{"compound": "zinc oxide (ZnO)", "system": "Sc_Zn, charge +1, atom: Zn with 4 O at 1.95 to 2.02 Å, 3.2 Å from the defect", "method": "r²SCAN ΔSCF", "remark": "such values missed their lab check, which had only other elements", "EB(Zn 2p) − EB(Zn 2p, perfect crystal) [eV]": 0.52, "initial-state component of the zinc 2p XPS chemical shift, referenced to the defect-free host [eV]": 0.55, "final-state relaxation contribution to the Zn 2p BE shift from the perfect-lattice value [eV]": -0.03}
{"compound": "amorphous In-Ga-Zn oxide (In:Ga:Zn = 1:1:2)", "system": "Zn atom (with a share of the trapped electrons; neighbours O at 1.94, 1.99 and 1.99 Å; nearest metal In at 2.53 Å; 4.38 Å from the defect) at interstitial H (charge -1; as a hydroxyl; nearest metals Zn at 2.6 Å, Zn at 2.6 Å, Ga at 2.6 Å, Ga at 2.6 Å and In at 2.9 Å)", "method": "r²SCAN ΔSCF", "remark": "not checked against measurements; a learned potential made the glass; metals trap two of the electrons, and in HSE06 such forms are almost never as stable as charge +1; includes a lasting rearrangement of the glass; without the cell's charged background, about 0.2 eV higher per unit of positive charge", "XPS chemical shift ΔEb of the Zn 2p level relative to its mean in the defect-free film [eV]": 0.20}
{"compound": "amorphous In-Ga-Zn oxide (In:Ga:Zn = 5:1:3)", "system": "Zn atom (neighbours O at 1.92, 1.99, 2.07 and 2.21 Å; H at 1.68 Å; nearest metal Zn at 2.77 Å; 1.68 Å from the defect) at interstitial H (charge -1; as H on metal; nearest metals Zn at 1.7 Å, In at 1.7 Å, Zn at 2.5 Å, In at 3.1 Å and In at 3.3 Å)", "method": "HSE06 ΔSCF on r²SCAN geometries", "remark": "not checked against measurements; a learned potential made the glass; usually not the lowest form at this charge; without the cell's charged background, about 0.2 eV higher per unit of positive charge", "XPS chemical shift ΔEb of the Zn 2p level relative to its mean in the defect-free film [eV]": -0.31}
{"compound": "In-Zn-O in the amorphous phase (In:Zn at. ratio 1:3)", "system": "Zn atom (neighbours O at 1.97, 2.02 and 2.07 Å; H at 1.61 Å; nearest metal Zn at 2.90 Å; 1.61 Å from the defect) at interstitial H (charge -1; as H on metal; nearest metals Zn at 1.6 Å, Zn at 1.9 Å, In at 2.9 Å, Zn at 3.0 Å and Zn at 3.0 Å)", "method": "HSE06 ΔSCF on r²SCAN geometries", "remark": "not checked against measurements; a learned potential made the glass; usually not the lowest form at this charge; without the cell's charged background, about 0.2 eV higher per unit of positive charge", "XPS chemical shift ΔEb of the Zn 2p level relative to its mean in the defect-free film [eV]": 0.28}